First-principles data

Within r²SCAN, an Sb atom inserted into amorphous La2O3 (q = +3 e, averaged over the simulation cells) (remark: a learned potential made the glass) is found to have a Bader net charge q_B of Sb at the initial site of the migration path of 1.78 e, a M_tot at the migration IS of 0.0 μB, a shortest interatomic distance to Sb in the initial state of migration of 1.97 Å and an elastic strain energy of the glass network at the start of migration of 4.37 eV.